Calculated properties

monoclinic NbPb2YO6 in C2/m, monoclinic by PBEsol => bulk modulus K 142 GPa
orthorhombic PtRhMoW in Pmmm, orthorhombic by PET-OMAD-S (machine-learned potential) => bulk modulus K 282 GPa